Computed values

formula	space group	case	functional	remark	net magnetic moment μ [μB per atom]	expt.
Fe2SO4	P21/c	-	r2SCAN	-	0.0	-
Pd3Co3GeSi2	P-6	spins alternating (0001) planes	PBE	-	0.0	-
Ni3Co4Mn	P-4m2	+2% strain along the [001] axis, no transverse cell relaxation	LDA	-	1.4	-
Mg2MnS3	I-4m2	-	r²SCAN+rVV10	-	0.0	-
CoFe	Cmmm	at 4 GPa	PBEsol	-	2.1	CoFe (CsCl type (B2), Pm-3m) at ambient pressure: saturation moment per atom 2.35 μB (atomically ordered)
V2CaBaO6	P4/mmm	-	PBE	doubtful	0.1	-
BaFe2HfO6	P4/mmm	on the lattice of BaAl2HfO6	r²SCAN+rVV10	-	0.6	-
BiTi2ScO6	R3	at the lattice parameters of ScAl2BiO6	LAK	-	0.2	-
CoCd3C4O12	R-3	-	PBE+U	-	0.1	-
CoIr	R-3m	-	PBEsol	not the ground state	0.9	-
LiEuO2	R-3m	-	PBE	-	1.5	-
LuVO3	Pm-3m	-	PBEsol+U	doubtful	0.1	-